{"formula": "monoclinic hafnium oxide", "sg": "P2₁/c, #14", "case": "hafnium-site zirconium adjacent to hafnium-site calcium, charge -1, spin 1/2, about C1 symmetry, nucleus: O with 2 Hf at 2.04 to 2.12 Å, 1 O at 2.13 Å and 1 Ca at 2.36 Å, with the most spin", "xc": "DD-PBE0 on HSE06 geometries", "remark": "this charge is never the stable one", "isotropic ¹⁷O hyperfine coupling a [MHz]": -42.5, "axial ¹⁷O hyperfine coupling b (A∥ = a + 2b) [MHz]": -97.0, "quadrupole coupling eQVzz/h of ¹⁷O [MHz]": -10.6, "net spin on the atom (in its Voronoi cell) [electrons]": 0.610}
{"formula": "monoclinic zirconia", "case": "hydrogen in an interstitial position adjacent to zirconium-site lanthanum, charge -1, spin 1/2, about C1 symmetry, nucleus: O with 3 Zr at 2.13 to 2.21 Å and 1 La at 2.43 Å, 2.2 Å from the atom with the most spin", "xc": "DD-PBE0 on HSE06 geometries", "remark": "this charge is never the stable one", "isotropic ¹⁷O hyperfine coupling a [MHz]": -1.47, "axial ¹⁷O hyperfine coupling b (A∥ = a + 2b) [MHz]": -3.73, "quadrupole coupling eQVzz/h of ¹⁷O [MHz]": 0.98, "net spin on the atom (in its Voronoi cell) [electrons]": 0.048}